First-principles data

At the PET-MAD-S 1.6 (machine-learned potential) level, ordered CdSe0.8Te0.2 (I4/mmm) shows a lowest optical phonon at the zone centre (negative if imaginary) of 24.83 cm⁻¹.

At the r2SCAN meta-GGA level, Ba2LiO2Br (R-3m) shows a lowest optical phonon at the zone centre (negative if imaginary) of 41.04 cm⁻¹, a mean electronic relative permittivity of 3.174, a long-wavelength refractive index (mean over directions) of 1.782 and a birefringence (extraordinary less ordinary index) of -0.127.